Sn on the Al site (site 1 of 3) in FeAl6 (space group Cmcm) (1 in 24) was studied in LDA, where its near-Fermi-level density of states (DOS, window half-width ≈ 0.4 eV) equals 0.360 states/eV per atom.
Within PBEsol, a neutral Ge-on-Pt antisite defect (next to 12 Pt) in Pt7Ge (space group Fm-3m) (32-atom cell) is found to have a near-Fermi-level density of states (DOS, window half-width ≈ 0.4 eV) of 0.860 states/eV per atom.
Within PBEsol, ordered CsFe2Sb1.5P0.5 (space group Amm2) is found to have a near-Fermi-level density of states (DOS, window half-width ≈ 0.4 eV) of 0.785 states/eV per atom, a spin polarization near the Fermi level of -49.01 % and a max. atomic spin moment m_s of 0.956 Bohr magnetons.
Within SCAN+rVV10, OsInO4 (space group P21/c) is found to have a near-Fermi-level density of states (DOS, window half-width ≈ 0.4 eV) of 0.322 states/eV per atom, a spin polarization near the Fermi level of -11.48 % and a max. atomic spin moment m_s of 1.474 Bohr magnetons.
Within HSEsol, a neutral Mo-on-Mn antisite defect in V2MoMn (space group P4/mmm) (32-atom cell) is found to have a near-Fermi-level density of states (DOS, window half-width ≈ 0.4 eV) of 0.472 states/eV per atom.
Within HISS, a neutral Pt-on-Sn antisite defect in LuPtSn (space group P31m) (27-atom cell) is found to have a near-Fermi-level density of states (DOS, window half-width ≈ 0.4 eV) of 0.356 states/eV per atom.
Within PBEsol, As substituting for O (2-fold site) in Ba5V5O14 (space group P-3m1) (1 in 14) is found to have a near-Fermi-level density of states (DOS, window half-width ≈ 0.4 eV) of 0.352 states/eV per atom, a spin polarization near the Fermi level of 52.59 %, a M_tot per cell of 4 Bohr magnetons and a max. atomic spin moment m_s of 1.355 Bohr magnetons.
Within r2SCAN, LaPtNi3Pd (space group Imma) is found to have a near-Fermi-level density of states (DOS, window half-width ≈ 0.4 eV) of 0.976 states/eV per atom, a G_VRH of 62.81 GPa, a polycrystalline Young's modulus (Hill) of 166.5 GPa, a Poisson's ratio ν_H in the Hill approximation of 0.325, a polycrystalline P-wave velocity of 4.734 km/s and an aggregate shear-wave velocity V_S of 2.409 km/s.
Within PBEsol, a neutral In-on-Zn antisite defect in La2ZnIn (space group P4/mmm) (32-atom cell) is found to have a near-Fermi-level density of states (DOS, window half-width ≈ 0.4 eV) of 0.872 states/eV per atom.
Within r2SCAN+SOC, Nb on the Ta site in Ti2TaRu4Al (space group R3m) (1 in 4) is found to have a near-Fermi-level density of states (DOS, window half-width ≈ 0.4 eV) of 0.135 states/eV per atom.
A neutral Au-on-Ag antisite defect in AuAg2Sn (space group P4/mmm) (32-atom cell) was studied in PBEsol, where its near-Fermi-level density of states (DOS, window half-width ≈ 0.4 eV) equals 0.311 states/eV per atom.
Within r2SCAN, Mg3Ni8Sn (space group Cm) is found to have a near-Fermi-level density of states (DOS, window half-width ≈ 0.4 eV) of 0.920 states/eV per atom.
Within HSE12, Ni on the Cu site (site 3 of 4) in Cu8GaAl2 (space group P-1) (1 in 24) is found to have a near-Fermi-level density of states (DOS, window half-width ≈ 0.4 eV) of 0.202 states/eV per atom.
Cd on the Ga site in Ti4GaN2 (space group Cmcm) (1 in 6) was studied in r2SCAN+SOC, where its near-Fermi-level density of states (DOS, window half-width ≈ 0.4 eV) equals 0.446 states/eV per atom.
A neutral interstitial O atom in Ba2Rh (space group P42/mnm) (24-atom cell) was studied in PBEsol, where its near-Fermi-level density of states (DOS, window half-width ≈ 0.4 eV) equals 0.712 states/eV per atom.
Within HSE06, Co2WSi2 (space group Fmmm) is found to have a near-Fermi-level density of states (DOS, window half-width ≈ 0.4 eV) of 0.418 states/eV per atom, a G_VRH of 107.3 GPa, a polycrystalline Young's modulus (Hill) of 282.4 GPa, an elastic stiffness constant C11 of 379.2 GPa, an elastic stiffness constant C12 of 203.6 GPa and an elastic stiffness constant C13 of 178.1 GPa.
As on the S site in 1T-NbS2 (space group P-3m1) (1 in 18) was studied in HSE06+D3(BJ) (remark: doubtful: the cells may differ in a second way, such as a distortion that only some of them made, so their differences needn't come from the stated change), where its near-Fermi-level density of states (DOS, window half-width ≈ 0.4 eV) equals 0.297 states/eV per atom.
MoReSe4 (space group Pmmn) was studied in MS-PBEl, where its near-Fermi-level density of states (DOS, window half-width ≈ 0.4 eV) equals 0.405 states/eV per atom.
Within PBEsol, a neutral Ti-on-Zr antisite defect (site 2 of 2) in ordered Hf0.2Zr0.4Ti0.4N (space group I4mm) (50-atom cell) is found to have a near-Fermi-level density of states (DOS, window half-width ≈ 0.4 eV) of 0.397 states/eV per atom.
Zr4V2C3N3 (space group P3m1) was studied in r2SCAN, where its near-Fermi-level density of states (DOS, window half-width ≈ 0.4 eV) equals 0.351 states/eV per atom, its spin polarization near the Fermi level equals 23.96 % and its max. atomic spin moment m_s equals 1.596 Bohr magnetons.
Within mBEEF, a neutral Zr vacancy (site 4 of 4) in HfZr4Nb2N7 (space group Cm) (42-atom cell) is found to have a near-Fermi-level density of states (DOS, window half-width ≈ 0.4 eV) of 0.322 states/eV per atom.
Within PBEsol+U, Na on the Sr site in Sr2Ir3Rh (space group R-3m) (1 in 8) is found to have a near-Fermi-level density of states (DOS, window half-width ≈ 0.4 eV) of 1.032 states/eV per atom.
Within r2SCAN+rVV10, MoCuAl4 (space group P4/mmm) is found to have a near-Fermi-level density of states (DOS, window half-width ≈ 0.4 eV) of 0.478 states/eV per atom.
Within PBEsol, Sc3CoRh2Pt6 (space group C2/m) is found to have a near-Fermi-level density of states (DOS, window half-width ≈ 0.4 eV) of 0.859 states/eV per atom, a spin polarization near the Fermi level of -18.08 %, a G_VRH of 109.0 GPa, a polycrystalline Young's modulus (Hill) of 279.3 GPa, an ω_max(Γ) of the simulation cell of 269.0 cm^-1 and a max. atomic spin moment m_s of 1.480 Bohr magnetons.